{"formula": "V3W3Mo2", "sg": "Immm", "case": "(010) surface, 10.9 Å film", "xc": "DFT-r2SCAN", "surface energy σ [J/m²]": 3.16}
{"formula": "ZrMn2B2", "sg": "I4/mmm", "case": "(100) surface, thickness t = 6.7 Å", "xc": "DFT-r2SCAN", "surface energy σ [J/m²]": 2.45}
{"formula": "TiW2", "sg": "I4/mmm", "case": "(101) surface, 11.9 Å film", "xc": "rev-vdW-DF2", "remark": "doubtful: it includes the strain energy of another functional's geometry", "surface energy σ [J/m²]": 3.33}
{"formula": "Mg3Rh2Zn4", "sg": "C2/m", "case": "(100) surface, thickness t = 12.5 Å", "xc": "DFT-r2SCAN", "surface energy σ [J/m²]": 1.49}